r2SCAN meta-GGA gives the point defect Ir_Hf in monoclinic HfO2 (charge state -1) an avg. Bader charge (2 Hf sites, 3.3 Å from defect center) of 2.65 e, a Bader charge of one Hf atom 3.4 Å from the defect center of 2.65 e, a Bader charge of one O atom 3.4 Å from the defect center of -1.30 e, an avg. Bader charge (2 Hf sites, 3.6 Å from defect center) of 2.65 e, a Bader charge of one O atom 3.6 Å from the defect center of -1.29 e and an avg. Bader charge (2 Hf sites, 3.8 Å from defect center) of 2.63 e.

r2SCAN meta-GGA predicts that V_O-Hf_Si in low quartz (SiO2) (charge 0, atom: Hf with 3 O at 1.90 to 1.92 Å, part of the defect) (remark: the vacancy's electrons may be shared out unevenly) has a ground-state q_Bader(Hf) of 2.37 e.